DFT results

HSE06+SOC predicts that PtGeSe3 in C2/m has an undoped thermopower S at 900 K with relaxation time inversely proportional to the DOS of -635 uV/K.

r2SCAN+SOC gives Pb3O4 in P42/mbc an undoped thermopower S at 900 K with relaxation time inversely proportional to the DOS of -818 uV/K.